Calculated properties

We ran RPBE-D3//r2SCAN+rVV10 on MeCN adsorbed on α-cristobalite SiO2(101) with 4.9 single silanols per nm² (coverage 0.61 per nm², intact) (remark: the same calculation in r2SCAN+rVV10 missed its lab check) and found that its adsorption energy (negative if bound) is -0.59 eV. We ran ωB97M-V//r2SCAN+rVV10 on HF on CH₃-terminated Si(111), all top-layer Si dangling bonds capped by CH₃ (coverage 0.87 per nm², intact) (remark: not checked against measurements) and found that its adsorption energy (negative if bound) is -0.12 eV.